Computed values

ZrO₂ in the amorphous state, reaction Zr-O + H2 → Zr-H + H-O of one molecule with one Zr-O bond, in the pre-reactive complex formed at one typical 2.02 Å bond, where the Zr to be attacked has 7 O neighbours in the host and the leaving O binds 3 Zr at 107° and 145° to that bond / r²SCAN+rVV10 (remark: a learned potential made the glass) / d(Zr–O) between the attacked and leaving atoms 2.03 Å / Zr···H separation of the attacked centre and the guest molecule's attacking atom 2.68 Å / d(H_attacking–H_transferred) 0.76 Å / distance of the transferred hydrogen atom from the leaving oxygen atom 2.58 Å
MgO (magnesia), V_Mg defect, charge 0, spin 1, about D4h symmetry, nucleus: Mg with 6 O at 2.04 to 2.14 Å, 2.14 Å from the atom with the most spin, mean of 8 alike / PBEsol on HSE06 geometries (remark: HSE06, which gave the structure, may spread the hole too far) / e²qQ/h for ²⁵Mg 1.24 MHz / Voronoi spin population of the atom -0.003 electrons
clean α-Al₂O₃(0001) surface, surface Al atom (bonded to 5 O; 1.6 Å below the adsorbate-free surface's top heavy atom) beside reacted WF6 (split into F4W (on Al and O) and 2 × F (on Al)), surface coverage 0.73 nm⁻² / r²SCAN on r²SCAN+rVV10 geometries (remark: other products may be lower) / ground-state Bader charge of Al 2.50 e / final-state Bader charge of Al, including the core-hole charge 2.94 e
isolated neutral Sc–Sb atom pair, different orbitals for different spins, lowest state found / scalar-relativistic r²SCAN / ⟨S²⟩(R = 2 Å) 0.00 / ⟨S²⟩(R = 2.2 Å) 0.00 / ⟨S²⟩(R = 2.4 Å) 0.00